First-principles data

formula & space group & theory & heat of formation [eV per atom] \\
\hline
Cd$_6$S$_2$Se$_3$Te & P3m1, No. 156 & WC & -0.52 \\
GaIn$_6$P$_5$As$_2$ & I4mm, No. 107 & DFT-PBEsol & -0.02 \\